First-principles data

Measurements on bulk Sb2Te3 (rhombohedral, R-3m) find a band gap of 0.3 eV. r2SCAN+rVV10 predicts that a nanosheet of Sb2Te3 (antimony(III) telluride) (R-3m, No. 166) (1-layer slab) has a calculated band gap Eg of 1.0 eV.
PBEsol predicts that HfTa3WC5 (Imm2, No. 44) has an average volume per atom of 11 Å^3/atom.
r2SCAN predicts that the (110) face of half-Heusler LuAuSn (slab thickness = 11.8 Å) has a calculated band gap Eg of 0.0 eV.
r2SCAN+SOC predicts that a (0001) thin film of ThCd3 (about 10 Å thick, with mercury in place of the outermost cadmium) has a WF of 3.6 eV.
revPBE gives BaSi2 (barium disilicide) (I41/amd, No. 141) a DOS within ~0.2 eV of EF of 0.336 states/eV per atom.
PBE0@PBE gives the (010) face of SnSi2Ge3 (Imm2, No. 44) (18.2 Å thick hydrogen-passivated film) an IP of 4.8 eV.
r2SCAN predicts that B_{i}[0] in Pd6AlBBi (P-6, No. 174) (27-atom supercell) has a displacement d_max of the most displaced host atom of 0.860 Å.
MACE-MPA-0 (machine-learned potential) predicts that V_{O}[0] (site 2 of 5) in Ba4Zr3SnO12 (P4/mmm, No. 123) (40-atom cell, μi = μi(pure element)) has an E_f of 5.3 eV.
PBEsol predicts that Hf2AlRu3 (P-3m1, No. 164) has a ΔHf of -0.8 eV/atom.
LDA gives As substituting for Sb in Bi5Sb3 (R3m) (1 in 12) a ΔE_sub of 0.1 eV.
rVV10 gives a nanosheet of molysite (ferric chloride) (2 layers thick) (remark: not the ground state) a largest on-site spin moment of 3.815 μB.
rev-vdW-DF2 predicts that a neutral S vacancy (site 3 of 4) in GeSb2S4 (R3m) (28-atom cell) has an average outward displacement of the defect's nearest neighbors of -0.115 Å and a displacement d_max of the most displaced host atom of 0.349 Å.